DFT results

r²SCAN predicts that PtUO4 (C2/m) (temperature: 600, doping: 20) has a two-signed Seebeck coefficient at 600 K of -459 μV/K and a ratio of the best axis's power factor to that of a mix of grains, with holes of 1.91.